According to BLYP, Zr3W2 (space group I4/mmm) has a density of states within about 0.2 eV of the Fermi level of 1.506 states/eV per atom.
At the LAK level, CaCuSb2 (space group P4/nmm) (remark: doubtful: it includes the strain energy of another functional's geometry) shows a formation energy of -0.43 eV/atom.
According to PBE0, Bi2Sb4SeTe8 (space group P3m1) (shear strain of +2.25% between the [1-100] and [11-20] directions) has a calculated smallest direct gap of 0.958 eV.
According to hybrid DFT (HSE06), W6Si3C2N (space group P2) (+0.5% biaxial strain in the (001) plane) has a calculated band gap of 0.00 eV.
At the r2SCAN50 level, C6Br6 (space group P21/c) (biaxially strained by -1.5% in the (100) plane) shows a calculated band gap of 6.22 eV.
According to MS2, ordered WS0.75Se1.25 (space group Pm) ((001) in-plane biaxial strain of +1.6%, no out-of-plane cell relaxation) has a calculated smallest direct gap of 1.282 eV.
According to DFT-LDA, PbZn3Te4 (space group R3m) has a calculated smallest direct gap of 1.209 eV.
According to AM05, Cu2TeSe6 (space group P-31m) has a formation energy of 0.01 eV/atom.